Computed values

[r²SCAN] AuBa3, (11-20)-oriented slab, t ≈ 14 Å, outermost Au atoms replaced with Pd: electronic DOS in a window of about ±0.2 eV centered on the Fermi energy = 1.253 states/eV per atom
[r²SCAN+D3(BJ)-ATM] ordered TiTa0.5Nb1.5 (space group P-1, triclinic), (100) surface plane, 10.4-Å-thick slab: electronic DOS in a window of about ±0.2 eV centered on the Fermi energy = 1.287 states/eV per atom
[HSE06] TaMoSi (space group P-62m), (10-10) surface, 6.0 Å film: electronic DOS in a window of about ±0.2 eV centered on the Fermi energy = 0.487 states/eV per atom
[r²SCAN+rVV10] C2CoLa (space group Amm2, orthorhombic): electronic DOS in a window of about ±0.2 eV centered on the Fermi energy = 0.331 states/eV per atom, average Fermi velocity = 1.944 10⁵ m/s